With r2SCAN+rVV10, we obtain for monoclinic Pu2I2Cl3 in #12 a calculated minimum direct energy gap of 0.29 eV and a calculated Eg (with SOC) of 0.21 eV.